Q: What does VASP (PBEsol) give for GaAs doped to 10^16.3 cm⁻³ with zinc and grown at 850 °C with the anion chemical potential a fraction 0.3 of the way from the anion-poor to the anion-rich limit?
A: The log10 of the hole concentration in cm⁻³ is 16.68, the log10 of the compensating charge density in cm⁻³ is 12.56, the decimal logarithm of the solubility in atoms per cubic centimetre is 20.49 and the dopant supersaturation is -1.39 eV.